DFT results

[SevenNet-0 (machine-learned potential)] Si4C3Ge (Pmm2, #25), P_{C} center (site 2 of 2), 1 out of 12: substitution energy E_sub = 0.44 eV
[r²SCAN] In3N2P (Cc), As substituting for P, 1 in 6: substitution energy E_sub = 0.20 eV